Formula; Symmetry; System; Theory; Remark; Phonon frequency at 50% thermal conductivity accumulation [THz]; MFP at the 50% point of the phonon thermal conductivity accumulation function [nm]
4H-SiC; -; C-site Re (ReC), 4H polytype, quasi-cubic (k) C site, charge state +1, 2 unpaired electrons, Re relaxed off-site, no free-carrier scattering, 1×10²⁰ cm⁻³, 300 K, RTA; PBEsol (partly with r2SCAN force constants) + T-matrix and Boltzmann transport; "the same calculation in r2SCAN missed its lab check on dopants that give free carriers; the defect's scattering is probably a little low; leaves out scattering by the defect's spin or reorientation; from a small supercell, whose images affect the defect strongly"; 2.6; 160
C; Fd-3m; substitutional Sr dopant (SrC), charge state +1, 3 unpaired electrons, free-carrier scattering neglected, defect concentration 1 × 10²⁰ cm⁻³, T = 300 K, RTA; HSE06 (partly with r2SCAN force constants) + T-matrix and Boltzmann transport; "the same calculation in r2SCAN missed its lab check on dopants that give free carriers; leaves out scattering by the defect's spin or reorientation; from a small supercell, whose images affect the defect strongly"; 11; 150
ZnTe; F-43m; Al on Zn's site, charge +1, no free-carrier scattering, 1e20 defects/cm³, 300 K, relaxation-time approximation; HSE06 (partly with r2SCAN force constants) + T-matrix and Boltzmann transport; "the same calculation in r2SCAN missed its lab check on dopants that give free carriers; the defect's scattering is probably a little low"; 0.94; 450
zinc oxide ZnO; -; Zn-site Pt (PtZn), q = -1, S = 1/2, Pt relaxed off-site, no electron-phonon scattering, defect density 1e20 cm⁻³, RTA at 300 K; PBEsol (partly with r2SCAN force constants) + T-matrix and Boltzmann transport; "the same calculation in r2SCAN missed its lab check on dopants that give free carriers; the defect's scattering is probably a little low; leaves out scattering by the defect's spin or reorientation"; 2.7; 23
β-Ga2O3; C2/m; Nb on Ga's site, octahedral Ga site, charge +1, 1 unpaired electron, no free-carrier scattering, 1e20 defects/cm³, 300 K, relaxation-time approximation; r2SCAN + T-matrix and Boltzmann transport; "this method missed its lab check on dopants that give free carriers; the defect's scattering is probably a little low; leaves out scattering by the defect's spin or reorientation"; 2.2; 83
corundum (Al2O3); -; Al-site Hf (HfAl), BTE-RTA, T = 300 K, q = -1, n_def = 1e20 cm⁻³, carrier-phonon scattering not included; r2SCAN + T-matrix and Boltzmann transport; "this method missed its lab check on dopants that give free carriers; the defect's scattering is probably a little low; may not be converged in the phonon mesh"; 5.3; 24